{"formula": "Sr2Ir2Si(100) slab", "sg": "C2/c, no. 15", "case": "9.6 Å film", "xc": "GGA-PBEsol", "vacuum work function [eV]": 2.87}
{"formula": "HfGaAl(100) slab", "sg": "P4/nmm, no. 129", "case": "7.7 Å film", "xc": "r²SCAN", "vacuum work function [eV]": 4.23}
{"formula": "MoIr2(010) slab", "sg": "Cmcm, no. 63", "case": "14.3 Å film", "xc": "r2SCAN+rVV10+SOC", "vacuum work function [eV]": 5.57}
{"formula": "LaYGa2(110) slab", "sg": "P4/mmm, no. 123", "case": "5.1 Å film", "xc": "GGA-PBEsol", "vacuum work function [eV]": 3.00}
{"formula": "InSb2Se", "sg": "R3m, no. 160", "case": "2D sheet, 3 layers", "xc": "rVV10", "remark": "doubtful", "vacuum work function [eV]": 5.42}
{"formula": "YNb2B6", "case": "(10-10) slab, about 14 Å thick ({11-20} on the underlying hexagonal axes), with Ta for the outermost Nb", "xc": "HISS", "vacuum work function [eV]": 5.46}
{"formula": "Hf2IrPd", "case": "(001) film, about 9 Å thick (on the ordered crystal's own axes)", "xc": "r²SCAN", "vacuum work function [eV]": 4.15}
{"formula": "Hf2ZnN", "case": "(11-20) slab, about 10 Å thick (on the ordered crystal's own axes), with Mg for the outermost Zn", "xc": "HSE", "vacuum work function [eV]": 3.44}
{"formula": "BaSrPdAl", "sg": "R3m", "case": "(11-20) surface, 4.4 Å film", "xc": "r²SCAN", "vacuum work function [eV]": 2.46}
{"formula": "BaCa2Mg(110) slab", "sg": "P4mm, no. 99", "case": "11.6 Å film", "xc": "GGA-PBEsol", "vacuum work function [eV]": 2.70}
{"formula": "YCu3Ga2(10-10) slab", "sg": "P6_3/mmc, no. 194", "case": "7.1 Å film", "xc": "GGA-PBEsol", "vacuum work function [eV]": 4.30}
{"formula": "Rb3O4F(100) slab", "sg": "I4/mmm, no. 139", "case": "8.1 Å film", "xc": "r2SCAN+D3(BJ)", "vacuum work function [eV]": 3.73}
{"formula": "MoRu2", "case": "(0001) film, about 13 Å thick, with Ni for the outermost Ru", "xc": "vdW-DF3-opt1", "vacuum work function [eV]": 4.53}
{"formula": "Pt2Ag5(100) slab", "sg": "C2/m, no. 12", "case": "8.9 Å film", "xc": "GGA-PBEsol", "vacuum work function [eV]": 5.07}
{"formula": "WRhPtNi(100) slab", "sg": "I-4m2, no. 119", "case": "5.7 Å film", "xc": "rev-vdW-DF2", "vacuum work function [eV]": 5.22}
{"formula": "Ru2Al3(110) slab", "sg": "I4/mmm, no. 139", "case": "4.3 Å film", "xc": "r²SCAN", "vacuum work function [eV]": 4.63}